Calculated properties

We ran DFT-HSE06 on a dangling bond of Si3≡C• type near the SiO2 interface with both polar faces of 4H-SiC (model 3) (interface 2 (SiO2 on the carbon face, (000-1), of 4H-SiC), 1.0 Å into the 4H-SiC) (remark: one site in one model; one charge is only metastable; this method failed its lab check) and found that its position of the +1/0 charge transition level relative to the valence-band maximum of 4H-SiC is -0.13 eV, its +1/0 transition level below the CBM of 4H-SiC is 3.26 eV, its thermodynamic transition level ε(+1/0) relative to the valence band maximum of amorphous SiO2 is 2.52 eV and its thermodynamic transition level (+1/0), energy below the conduction band minimum of amorphous SiO2 is 4.95 eV.